rutile GeO2 (space group P4_2/mnm), substitutional Pt on the Ge site (Pt_Ge), charge +1, spin 1/2, about D2h symmetry, nucleus: Ge with 6 O at 1.87 to 1.93 Å, 3.47 Å from the atom with the most spin, mean of 4 alike by HSE06 (remark: the isotropic part lacks core polarization) -> isotropic ⁷³Ge hyperfine constant 0.70 MHz, anisotropic ⁷³Ge hyperfine coupling constant b (A∥ = a + 2b) -0.03 MHz
diamond-cubic Ge (space group Fd-3m), vacancy-N pair (V_Ge–N_Ge), at the measured lattice, charge -2, spin 1/2, about Cs symmetry, nucleus: Ge with 3 Ge at 2.48 to 2.53 Å, with the most spin, mean of 2 alike by DD-PBE0 on HSE06 geometries (remark: probably depends on the cell's size; sensitive to the k-mesh; the isotropic part lacks core polarization) -> isotropic ⁷³Ge hyperfine constant -152 MHz, anisotropic ⁷³Ge hyperfine coupling constant b (A∥ = a + 2b) -5.29 MHz